Computed values

r²SCAN run on HfSiO4 in Cmmm (remark: doubtful: it includes the strain energy of another functional's geometry) finished: E_form = -3.10 eV atom⁻¹ [experimental value: HfSiO4 (hafnon (zircon structure), I41/amd): formation enthalpy -2050.6 kJ/mol, or -3.5422 eV/atom (298 K, drop solution calorimetry)]
optB88-vdW run on 3R-MoSSe in R3m (remark: doubtful: it includes the strain energy of another functional's geometry) finished: E_form = -0.84 eV atom⁻¹
PET-OMat-S (machine-learned potential) run on RbAgI2 in P-3m1 finished: E_form = -0.89 eV atom⁻¹
PBE run on Mn3SnC in P-4m2 finished: E_form = -0.04 eV atom⁻¹
PET-OMat-S (machine-learned potential) run on AgNiCu2Al4 in Pmmm finished: E_form = -0.24 eV atom⁻¹
PBEsol run on Pb2NbSnO6 in Pmm2 (remark: doubtful: it includes the strain energy of another functional's geometry) finished: E_form = -1.84 eV atom⁻¹
PET-MAD-S 1.6 (machine-learned potential) run on ZrTaNb2N4 in P3m1 finished: E_form = -1.43 eV atom⁻¹
PET-OMat-S (machine-learned potential) run on TaNbN2 in P-6 finished: E_form = -1.13 eV atom⁻¹
PBE+D3(BJ) run on WV3Se7Te in P3m1 finished: E_form = -0.60 eV atom⁻¹
LAK run on Hf2Au3Al3 in Amm2 (remark: doubtful: it includes the strain energy of another functional's geometry) finished: E_form = -0.34 eV atom⁻¹
r²SCAN run on GaIn3O6 in R3 finished: E_form = -1.90 eV atom⁻¹
LDA run on Cd2Zn2TeSe3 in Fmm2 finished: E_form = -0.53 eV atom⁻¹
PBEsol run on SrAgPO4 in Cmcm finished: E_form = -2.23 eV atom⁻¹
SCAN run on MoVN2 in Pmm2 finished: E_form = -0.91 eV atom⁻¹
rev-vdW-DF2 run on Ga4N3P in P-6m2 finished: E_form = 0.31 eV atom⁻¹
PET-OMat-S+D3(BJ) (machine-learned potential) run on Ga5Al3As2Sb6 in Pm finished: E_form = -0.12 eV atom⁻¹